Simulation summary

| Crystal | Symmetry | Theory | (1/ρ)(dρ/dT) at 300 K [% per K] | 77 K resistivity [uOhm cm] | 300 K resistivity of a 8 nm line along the most conductive of the three axes [uOhm cm] | Current-weighted average electron MFP ⟨ℓ⟩ at 300 K [nm] | Drude momentum relaxation time at 300 K [fs] | Electronic contribution to the thermal conductivity at 300 K (Wiedemann–Franz law) [W/(m K)] |
|---|---|---|---|---|---|---|---|---|
| BaGe3Ir | I4mm | PBEsol + spin-orbit coupling | 0.36 | 5.0 | 36 | 8.2 | 12 | 25 |
| SrPdAs | P63/mmc | DFT-r2SCAN | 0.35 | 6.3 | 31 | 5.5 | 7.2 | 23 |
| thiospinel CuIr2S4 | Fd-3m | DFT-r2SCAN | 0.37 | 23 | 170 | 1.8 | 6.6 | 5.1 |
| B2CLaNi2 | I4/mmm | DFT-r2SCAN | 0.41 | 2.1 | 26 | 8.2 | 14 | 43 |
| Ge2IrMg4Ru | P-6m2 | DFT-r2SCAN | 0.35 | 5.5 | 31 | 5.1 | 6.4 | 25 |
| Ru3W | P-6m2 | PBEsol + spin-orbit coupling | 0.37 | 2.3 | 22 | 4.2 | 6.1 | 42 |
| NW2 | P63/mmc | DFT-r2SCAN | 0.39 | 2.9 | 27 | 4.2 | 7.1 | 33 |
| Cu2InY2 | P4/mbm | DFT-r2SCAN | 0.35 | 8.2 | 34 | 3.5 | 7.3 | 17 |
| Ge2Mg3PdY3 | P-62m | DFT-r2SCAN | 0.36 | 6.6 | 38 | 10 | 20 | 17 |
| AgBa | Pnma | DFT-r2SCAN | 0.34 | 12 | 65 | 6.0 | 14 | 14 |
| Rh2Sn2Sr | P4/nmm | DFT-r2SCAN | 0.35 | 7.3 | 42 | 6.1 | 10 | 20 |
| InLaPd2 | P63/mmc | DFT-r2SCAN | 0.34 | 4.3 | 28 | 7.3 | 11 | 37 |